r²SCAN-L gives the titanium tantalum niobium carbide Ti2TaNbC4 in I4/mmm a DOS near EF (about ±0.4 eV) of 0.302 states/eV per atom.

HISS gives the (311) facet of L12 Pt3Cr in Pm-3m (5.8 Å film) a DOS near EF (about ±0.2 eV) of 0.385 states/eV per atom and a spin polarization near the Fermi level of 4.18 %.

r²SCAN gives Ga3SiSn4Bi4 in Cm a calculated bandgap of 0.00 eV.

GGA-PBEsol predicts that the scandium titanium arsenide Sc2TiAs3 in I4/mmm has a C33 of 248.1 GPa, a C44 of 43.77 GPa, a Poisson's ratio (Voigt–Reuss–Hill average) of 0.248, a polycrystalline longitudinal sound velocity of 5.897 km/s, an isotropic aggregate VS of 3.413 km/s and a θD from elastic constants of 424.6 K.

evGW0@r²SCAN predicts that Sb on the Zn site (Sb_Zn) (site 3 of 3) in magnesium mercury zinc sulfide Mg2HgZn3S6 in Cm (1 in 9) (remark: doubtful) has a calculated maximum gap around the Fermi energy of 1.410 eV.

LDA gives Mg5S3TeSe in Imm2 a hole effective mass (harmonic mean over directions) of 0.386 m_0.

PET-OMAD-S (machine-learned potential) predicts that the (100) facet of Ta-Nb-In compound TaNbIn in I4mm (3.5 Å film) has a surface energy σ of 2.13 J/m2.

PET-OMAD-S (machine-learned potential) predicts that the (101) facet of Nb-Ga compound Nb5Ga3 in I4/mcm (4.5 Å film) has a surface energy σ of 2.06 J/m2.

HISS gives the (100) facet of Sc-Pd-Ag compound Sc2Pd2Ag in P4/mbm (14.7 Å film) a calculated bandgap of 0.00 eV.

PET-OMAD-S (machine-learned potential) predicts that the Zr-Pt compound Zr3Pt in Pm-3n has a shear modulus (VRH average) of 47.83 GPa, a Hill Young's modulus EH of 127.7 GPa, a C11 of 218.0 GPa, a C12 of 84.91 GPa, a C44 of 38.26 GPa and a highest zone-center phonon frequency of the computed cell of 235.0 cm⁻¹.

r²SCAN+D4 gives the (11-20) surface of SrLaZn2Si2 in P-3m1 (6.3 Å film) a DOS near EF (about ±0.2 eV) of 0.475 states/eV per atom.

r²SCAN+SOC gives the (101) facet of uranium silicide U3Si in I4/mcm (9.7 Å film) a DOS near EF (about ±0.2 eV) of 2.365 states/eV per atom.